Calculated properties

crystal, symmetry, system, method, remark, result
hexagonal Sc₆FeSe₂(10-10) surface, #189, film 12.7 angstroms in thickness, HISS, doubtful: it includes the strain energy of another functional's geometry, γ_surf 0.46 J/m²
rhombohedral Hf₃RhS₆(11-20) surface, #148, film 9.1 angstroms in thickness, r²SCAN, -, density of states within about 0.2 eV of the Fermi energy 0.280 states/eV per atom
rhombohedral InGa₂Al₃As₆, #146, "substitutional phosphorus impurity at the arsenic site (P_As) (site 2 of 4), 1 out of 24", HSE, doubtful: it includes the strain energy of another functional's geometry, substitution energy E_sub -0.09 eV
RhPtCu2, R3m, "(11-20) surface, 8.0 Å film", r2SCAN+SOC, doubtful: it includes the strain energy of another functional's geometry, γ_surf 2.09 J/m²
CdZn4O5, I-4, "(100) surface, 14.7 Å film", r²SCAN, -, conduction band minimum below the vacuum level 5.05 eV
Sr2CrN3, P-1, "(001) surface, 12.1 Å film", TASK, -, ionization potential (IP) 2.73 eV
InAlSe₃, -, "substitutional arsenic impurity at the selenium site (As_Se) (next to 3 Al) in a sheet, 2.78% As doping", r²SCAN, -, thickness d from the bottommost to the topmost atom 6.679 angstrom; mean distance between the dopant and its 3 nearest neighbours 2.431 angstrom; relative variation of the area per atom -0.697 %
tetragonal Ti₂NbVPt₁₂, #139, -, r²SCAN, -, volume per atom 15.2 Å³/atom
Pt₃S₂TeSe₃, -, 2D sheet, r²SCAN, doubtful, conduction band minimum below the vacuum level 4.65 eV
Cd4AsSe2I, I-42m, "neutral I-on-As antisite, 32-atom cell, from the pure elements", LDA, doubtful: it includes the strain energy of another functional's geometry, E_f 0.59 eV
monoclinic ordered CdS₀.₆Se₀.₄(010) surface, #8, film 6.3 angstroms in thickness, optB88-vdW, doubtful: it includes the strain energy of another functional's geometry, γ_surf 0.57 J/m²
orthorhombic Nb₅Au, #65, -, r²SCAN, -, volume per atom 17.7 Å³/atom